First-principles data

hybrid DFT (HSE06) gives a (100)-oriented surface of tetragonal lithium hexafluoroplatinate(IV) (P4_2/mnm, #136) (t_film = 7.0 Å) (remark: doubtful: it includes the strain energy of another functional's geometry) a surface energy of 1.24 J/m².

AM05 predicts that a Na(Sr) center in tetragonal intermetallic SrMg2InSn (I4mm, #107) (1 in every 9 substituted) has a density of states within about 0.4 eV of the Fermi level of 0.278 states/eV per atom.